Simulation summary

Within DFT-r2SCAN, a titanium interstitial in ordered Ga0.125Al0.875N (space group Cm) (chemically ordered alloy) (remark: this charge state isn't settled) is found to have a Bader charge on Ti for defect charge state q = +1 of 1.26 e.
Within r²SCAN+rVV10, a top Ti atom (originally bonded to 5 O) carrying 3 hfac (the surface has 3 H on its O atoms) on bare anatase TiO2(101) surface (1.55 nm² slab cell) (remark: a state may be metastable; crowded by its periodic images) is found to have a Bader charge of the Ti atom of 2.34 e, a Q_Bader(ligands, total) of -1.97 e, a displacement of the Ti atom away from the surface of 2.76 Å, a shortest Ti–surface bond length of 1.74 Å and a residual coordination number of the Ti atom to the surface of 1.
Within DFT-r2SCAN, a titanium-on-lithium substitution in ferroelectric LiO3Ta (space group R3c) (remark: this charge state isn't settled) is found to have a Bader charge on Ti for defect charge state q = +1 of 1.84 e.